rev-vdW-DF2 predicts that the step Ir(CH2CHCH2)* + H* ⟶ CH3CHCH2* + Ir* on the Ir(100) slab (remark: this method puts whole depositions too far uphill) has a ΔrE for separately adsorbed species of 0.54 eV.

ωB97M-V//r2SCAN+rVV10 predicts that the ligand transfer F* + Hacac → acac* + HF, which hands acac to a top Si atom (originally bonded to 3 N and 1 F) on β-Si3N4(0001) with 6.0 F and 6.0 NH per nm² (1.50 nm² cell) (remark: r2SCAN+rVV10 missed its lab check on barriers) has a forward activation barrier starting from the adsorbed reactant of 2.06 eV, a transition state energy with respect to the separated reactants of 1.48 eV, an energy barrier of the back reaction from the adsorbed products of 1.26 eV and a max_(i<j) (Ej − Ei) along the reaction path, including desorption of 2.06 eV.

r2SCAN ΔSCF predicts that an O atom (bonded to 1 Mg at 1.92 Å, 1 Hf at 1.95 Å and 1 Ti at 1.96 Å; bonded to the added Mg; 2.0 Å into the monoclinic HfO2(010) from the electrode's outer plane) at Mg on Hf's site (3.2 Å into the monoclinic HfO2(010) from the electrode's outer plane) in a stack of TiN(001)–monoclinic HfO2(010)–TiN(001) sandwich structure (remark: atoms' shifts narrowly missed their lab check; one small model of the interface; the stack has a lower, rebuilt form; the shift's zero is unsure by a few tenths of an eV) has an O 1s BE shift (zero at the mean line of defect-free monoclinic HfO2(010), 3–5.5 Å from the metal) of -1.10 eV.

rev-vdW-DF2 predicts that an ordered monolayer of the sulfonic acid C8H18O3S (R-SO3H → RSO3* + H*, R = octyl, H* on a surface anion) on unpassivated (0001) face of hexagonal La2O3 (2.99 molecules per nm², 2 per cell) (remark: this kind of calculation missed its lab check; such tilts were far too large; includes a rearrangement of the surface) has an average tail tilt angle from the surface normal of 58.5 °.

LAK on r2SCAN geometries gives an In atom (with a share of the trapped electrons; neighbours O at 2.05, 2.14, 2.34 and 2.41 Å; nearest metal Ga at 2.78 Å; 1.84 Å from the defect) at an O vacancy (charge 0; the missing O was bonded to 3 In and 1 Ga; nearest metals Ga at 1.6 Å, In at 1.8 Å, In at 2.6 Å, In at 2.7 Å and Ga at 3.2 Å) in amorphous indium gallium zinc oxide with an atomic ratio of In:Ga:Zn = 1:4:1 (remark: such values missed their lab check, which had only other elements; a learned potential made the glass; the sign means little, as η is near 1) a ¹¹⁵In nuclear quadrupole coupling constant (C_Q) of 166 MHz and an electric-field-gradient (EFG) asymmetry η of 0.90.

r2SCAN molecular dynamics gives the recoil ejection of HfCl from the surface of reconstructed clean monoclinic HfO2(001) after O → 2 Cl replacement at a density of 2.8 per nm² (kick along the outward normal to the group HfCl as a whole, which has 3 Hf-O and 1 Hf-Cl bonds to the surface and whose Hf lies 2.27 Å below the highest atom, 1.06 nm² cell at 0 K, one trajectory after a recoil of 12.06 eV) (remark: may be off, as the trajectory didn't conserve energy well) a potential energy change at 16.26 fs of 1.45 eV, a potential energy change at 33.76 fs of 4.06 eV, a potential energy change at 57.76 fs of 6.11 eV, a potential energy change at 88.69 fs of 6.82 eV, a potential energy change at 136.01 fs of 8.36 eV and a potential energy change at 178.01 fs of 8.32 eV.

HSE gives Ru_i in silicon carbodiimide nitride (space group No. 41) (with the pure elements as reservoirs) (remark: a lower state may be missing; a hybrid suits this metal reservoir poorly; not checked against measurements) an energy of defect formation with the Fermi level at the gap centre of 3.33 eV, a favored charge state for the Fermi level at the gap center of 0.00 e, an E_f(q = +3, EF = E_VBM) of -0.97 eV, an E_f(q = +2, EF = E_VBM) of -0.89 eV, an E_f(q = +1, EF = E_VBM) of 0.79 eV and an E_f(q = 0, EF = E_VBM) of 3.33 eV.

PBEsol (partly with r2SCAN force constants) + T-matrix and Boltzmann transport predicts that W_In in zinc-blende indium arsenide (charge +1, 2 unpaired electrons, no free-carrier scattering, 1e20 defects/cm³) (remark: the same calculation in r2SCAN missed its lab check on dopants that give free carriers; the defect's scattering is probably a little low; leaves out scattering by the defect's spin or reorientation; the host's gap nearly or wholly closes in this functional) has an average inverse relaxation time for phonon-defect scattering at 0.5 THz of 0.082 ns⁻¹, an average inverse relaxation time for phonon-defect scattering at 1 THz of 5.1 ns⁻¹, an average inverse relaxation time for phonon-defect scattering at 1.5 THz of 41 ns⁻¹ and an average inverse relaxation time for phonon-defect scattering at 2 THz of 30 ns⁻¹.

PBEsol on HSE06 geometries gives Si on C's site (charge +2; 0.3 Å into the 4H-SiC from the interface; nearest its centre are Si at 0.0 Å, O at 1.6 Å and C at 1.7 Å) in a stack of 4H-SiC(11-20) with an overlayer of SiO2 (remark: atoms' shifts narrowly missed their lab check; one small model of the interface; includes a wider rearrangement of the stack; atoms move off their sites) a defect-induced initial-state O 1s CLS of a single atom at 1.6 Å from the centre of the defect of 0.75 eV, a defect-induced initial-state C 1s CLS of a single atom at 1.7 Å from the centre of the defect of -2.06 eV, a defect-induced initial-state O 1s CLS of a single atom at 1.8 Å from the centre of the defect of 2.01 eV, a defect-induced initial-state C 1s CLS of a single atom at 1.9 Å from the centre of the defect of 0.40 eV, a defect-induced initial-state Si 2p CLS of a single atom at 2.6 Å from the centre of the defect of 1.41 eV and a defect-induced initial-state Si 2p CLS of a single atom at 2.8 Å from the centre of the defect of 0.89 eV.

CCSD(T)//ωB97X-D3(BJ) gives the gas-phase ligand-exchange reaction WBr5 + AlCl3 → WBr4Cl + AlBrCl2 (remark: not checked against measurements; strong spin-orbit coupling is left out) a 298 K reaction enthalpy of 4.7 kJ mol⁻¹.

r2SCAN+rVV10 predicts that the reaction CoCp2 → Co(C5H5)* + C5H5* (dissociative adsorption) on bare Si(100), with buckled dimers (p(2×2)) (1.18 nm² cell) has a zero-point vibrational energy (ZPVE) correction to the adsorption energy of the reactant before it reacts of 0.07 eV.

rev-vdW-DF2 predicts that the band of the Si-O stretch of OH bonded to Si (mixed with the bend of OH bonded to Si; motion of the slab's own bonds; 5 modes per cell) at the reacting site before the step O-SiMe3* + ZrCl4 → O-ZrCl3* + SiMe3Cl (earlier: SiMe3(NMe2) binds at O-H and loses NMe2 as HNMe2) on hydroxylated α-cristobalite SiO2(101) (single silanols, 4.9 OH/nm²) (1.6 nm² cell) has an average length of the stretching bonds of 1.644 Å.

r2SCAN+rVV10//rev-vdW-DF2 predicts that the reaction SiI2N(C(CH3)(NCH(CH3)2))(CH(CH3)2)* → SiIN(C(CH3)(NCH(CH3)2))(CH(CH3)2)* + I* on Co/Si-terminated CoSi2(110) (remark: the same calculation in rev-vdW-DF2 missed its lab check; the saddle has no imaginary mode on a rigid slab) has a forward activation barrier from the adsorbed reactant of 0.14 eV.

transition-state theory with Eckart tunneling on PW6B95-D3(BJ)//ωB97X-D3(BJ) predicts that the gas-phase formation of W(SiH3)(CH3)5 and CH4 from W(CH3)6 and SiH4 by silylation (remark: not checked against measurements) has a log10 of the high-pressure-limit rate constant (cm³ molecule⁻¹ s⁻¹) at 100 °C of -21.8, a log10 of the high-pressure-limit rate constant (cm³ molecule⁻¹ s⁻¹) at 200 °C of -20.3, a log10 of the high-pressure-limit rate constant (cm³ molecule⁻¹ s⁻¹) at 300 °C of -19.2 and a log10 of the high-pressure-limit rate constant (cm³ molecule⁻¹ s⁻¹) at 400 °C of -18.4.

LAK on r2SCAN geometries predicts that an O atom (bonded to 3 Ga; 3.63 Å from the defect) at interstitial H (charge -1; as a hydroxyl; nearest metals Ga at 2.5 Å, Ga at 2.5 Å, Ga at 2.6 Å, Ga at 2.6 Å and Ga at 3.0 Å) in amorphous In-Ga oxide (In:Ga = 1:5) (remark: such values missed their lab check; a learned potential made the glass; metals trap two of the electrons, and in HSE06 such forms are almost never as stable as charge +1) has a C_Q (e²qQ/h) of ¹⁷O of 4.95 MHz.

r²SCAN predicts that N on As's site next to Zn on Ga's site in zinc-blende GaAs (space group F-43m) (charge -1, C3v symmetry, atom: the defect's N, with 3 Ga and 1 Zn as neighbours) has a single-atom spring constant k_max along the stiffest direction with all other atoms clamped of 11.8 eV/Å², an on-site IFC (intermediate axis, other atoms fixed) of 11.8 eV/Å² and a lowest eigenvalue of the single-atom Hessian (all other atoms frozen) of 8.73 eV/Å².

RPBE + harmonic transition-state theory on rescaled r2SCAN geometries and vibrations predicts that C migration by the interstitial mechanism in IrO2 (space group P42/mnm) (at rest C takes a site of O and pushes that atom out, in the fastest direction, along [001]) (remark: not checked against measurements; most of the impurity would be trapped at vacancies, so a measured diffusivity would be lower) has a log₁₀ D (D in m²/s) at 100 °C of -31.5, a log₁₀ D (D in m²/s) at 400 °C of -20.3, a log₁₀ D (D in m²/s) at 800 °C of -15.3, an activation energy for diffusion from the Arrhenius slope at 400 °C of 1.84 eV and a log₁₀ of the diffusivity prefactor in m²/s at 400 °C of -6.5.

HSE predicts that tetragonal (P42/nmc) Hf0.75Zr0.25O2 with Ca on 3.12% of the cation sites and compensating vacancies on 1.56% of the O sites (stress-free, one quasi-random Hf23Zr8CaO63 cell) (remark: not checked against measurements) has a direction-averaged optical permittivity of 4.47.

LAK on r2SCAN geometries predicts that a Ga atom (bonded to 4 O; 3.16 Å from the defect) at an O vacancy (charge 0; the missing O was bonded to 3 Ga; nearest metals Ga at 1.5 Å, Ga at 1.5 Å, Ga at 2.0 Å, Ga at 3.2 Å and Zn at 3.3 Å) in amorphous oxide of Ga and Zn in the atomic ratio 5:1 (remark: such values missed their lab check; a learned potential made the glass) has a ⁷¹Ga C_Q of 16.8 MHz.

LAK on r2SCAN geometries gives an O atom (bonded to 2 In and 1 Ga; to 3 In and 1 Ga without the defect; 1.68 Å from the defect) at interstitial H (charge -1; as a hydroxyl; nearest metals In at 2.4 Å, In at 2.5 Å, In at 2.7 Å, In at 2.9 Å and Ga at 3.2 Å) in amorphous indium gallium zinc oxide with an atomic ratio of In:Ga:Zn = 10:1:1 (remark: such values missed their lab check; a learned potential made the glass; it may ionize in a larger cell; metals trap two of the electrons, and in HSE06 such forms are almost never as stable as charge +1; includes a lasting rearrangement of the glass) a C_Q (e²qQ/h) of ¹⁷O of 4.17 MHz.

r²SCAN predicts that Y_Ti in titanium nitride (space group No. 225) has a Bader charge on Y of 1.81 e, a local magnetic moment on Y of 0 μB and a minimum Y-N distance of 2.24 Å.

r2SCAN+rVV10 predicts that a near-interface Ga dangling bond backed by three N, SiO2 on the polar faces of Al0.25Ga0.75N (0.6 Å into the Al0.25Ga0.75N from interface 1, the metal face, (0001), of Al0.25Ga0.75N against SiO2, total charge 0, reaction: Ga-H + H′2 → Ga-H′ + HH′) (remark: one path at one site in one model; more than one step, with one saddle converged; not checked against measurements) has a barrier for the forward reaction of 0.52 eV and a backward barrier of 0.52 eV.

r2SCAN ΔSCF on r2SCAN+rVV10 geometries gives a C atom (in C2H6N; bonded to 3 H and N; one of 2 alike) of the adsorbed product of the step SiMe3(NMe2) → SiMe3* + NMe2* on clean Cu(110) surface (coverage 0.93 per nm²) (remark: not checked against measurements; the product may have lower forms) a core-level C 1s binding-energy shift (relative to C bonded to 3 H and N in gaseous SiMe3(NMe2), after adding the adsorbate-free surface's work function) of -1.79 eV, an initial-state contribution to ΔEB(C 1s), referred to the vacuum level by adding the adsorbate-free slab's work function, relative to the C site with one N and 3 H neighbors in (CH3)3SiN(CH3)2(g) of 0.54 eV and a final-state contribution to the C 1s core-level shift relative to C bonded to 3 H and N in gas-phase SiMe3(NMe2) (work function of the adsorbate-free surface added) of -2.33 eV.

rev-vdW-DF2 gives HCOOH adsorbed on Ru(0001) precovered with 1.3 hfac per nm² (1.59 nm² cell, hfac: hexafluoroacetylacetonate) (remark: this method missed its lab check on clean surfaces; an adsorbed state may be short-lived) an adsorbate binding energy (negative = attractive) of -1.14 eV.